Within HSE, Mg2GaVP4 (I-4) (+2% biaxial strain in the (100) plane, other dimensions held) is found to have a calculated band gap of 0.72 eV.